BeCsAs in P6̄m2
functional: DFT (PBEsol)
formation energy from the elements: -0.3 eV atom⁻¹

SrBa₂Te₃ in P3̄m1
functional: r2SCAN meta-GGA
formation energy from the elements: -2.1 eV atom⁻¹

AlLuIn₂S₆ in R3
functional: DFT-LDA
remark: doubtful: it includes the strain energy of another functional's geometry
formation energy from the elements: -1.1 eV atom⁻¹

Al₃Ti₆CN₂ in C2/m
functional: optB88-vdW
remark: doubtful: it includes the strain energy of another functional's geometry
formation energy from the elements: -1.1 eV atom⁻¹

GaZn₂Ir₆Hf₃ in Immm
functional: r2SCAN meta-GGA
formation energy from the elements: -0.8 eV atom⁻¹

LiNaRb₃I₅ in Imm2
functional: HSE06 hybrid DFT
formation energy from the elements: -1.6 eV atom⁻¹

Be4MgSe4Te in Imm2
functional: HSE06 hybrid DFT
formation energy from the elements: -0.9 eV atom⁻¹

CuZrGe in P6₃/mmc
functional: PET-OMat-S (machine-learned potential)
formation energy from the elements: -0.6 eV atom⁻¹